Calculated properties

Au substituting for Pt in LuPtAs (space group P63/mmc) (1 in 12) was studied in r2SCAN+rVV10 (remark: doubtful: the k-mesh, or the interpolation on it, may be too coarse), where its substitution energy equals 0.90 eV.
A S_Se center (next to 1 In and 2 Sb) in Ba2InSbSe5 (space group P21, no. 4) (1 in 20) was studied in DFT (PBEsol), where its substitution energy equals -0.05 eV.
Within DFT (r2SCAN), Ni substituting for Ir (site 3 of 4) in V2IrCoGe2 (space group Pm) (1 in 8) is found to have a substitution energy of 0.94 eV.
Within DFT (PBEsol), a Ni_Co center in Mn2Fe5Co (space group I4/mmm, no. 139) (1 in 4) is found to have a substitution energy of 0.27 eV.
Within r2SCAN+SOC, Zn substituting for Ga in Y5Ir2Ga (space group Fmmm) (1 in 4) (remark: doubtful: it includes the strain energy of another functional's geometry) is found to have a substitution energy of 0.66 eV.
A Cl_S center (next to 1 Sb) in Rb2Ba3Cu2Sb2S10 (space group P-1, no. 2) (1 in 20) was studied in DFT (r2SCAN), where its substitution energy equals -0.82 eV.
An Au_Mg center (site 2 of 2) in Mg2Cd4SeTe5 (space group Pmm2, no. 25) (1 in 4) was studied in DFT (PBEsol), where its substitution energy equals 2.36 eV.
Sb substituting for Cu in Ba2CuO3 (space group Immm) (1 in 5) was studied in DFT (PBEsol), where its substitution energy equals -0.64 eV.
An Ir_Si center (site 2 of 5) in 15R-SiC (1 in 20) was studied in OFR2 (remark: doubtful: it includes the strain energy of another functional's geometry), where its substitution energy equals 4.39 eV.
A Te_P center (site 4 of 6) in Ga7P6As (space group Cm, no. 8) (1 in 12) was studied in hybrid DFT (HSE06) (remark: doubtful: it includes the strain energy of another functional's geometry), where its substitution energy equals 1.68 eV.
A Sb_Si center in orthorhombic ZnSiN2 (space group Pna21, no. 33) (1 in 8) was studied in r2SCAN-L (remark: doubtful: it includes the strain energy of another functional's geometry), where its substitution energy equals 6.16 eV.
Within DFT (PBEsol), an Au_Ti center in δ′-Ti2N (space group I41/amd, no. 141) (1 in 20) is found to have a substitution energy of 3.58 eV.
A C_P center in Y8As4P3S (space group R-3m, no. 166) (1 in 6) was studied in MACE-MPA-0 (machine-learned potential), where its substitution energy equals 3.41 eV.
Within PET-OMat-S (machine-learned potential), an In_Cd center in ordered Cd0.4Zn0.6O (space group R-3m, no. 166) (1 in 8) is found to have a substitution energy of -0.38 eV.
A Cs_K center (next to 6 Bi and 8 K) in K5AuBi2 (space group R-3m, no. 166) (1 in 20) was studied in hybrid DFT (HSE06), where its substitution energy equals 0.00 eV.
Within PET-OMat-S (machine-learned potential), Be substituting for Ge (site 1 of 2) in Pt2Ge (space group P31m) (1 in 9) is found to have a substitution energy of -0.58 eV.